Computed values

r2SCAN meta-GGA run on c-hafnium oxide (remark: doubtful: it includes the strain energy of another functional's geometry) finished: ΔEf = -3.72 eV per atom [experimental value: HfO2 (phase not stated): formation enthalpy -271.5 kcal/mol (298 K)]